DFT results

Within PET-OMat-S (machine-learned potential), Fe₅Sn (Cmmm) (on the lattice of Fe5Ge) (remark: without LO-TO splitting) is found to have a highest optical phonon frequency at Γ of 366 cm⁻¹.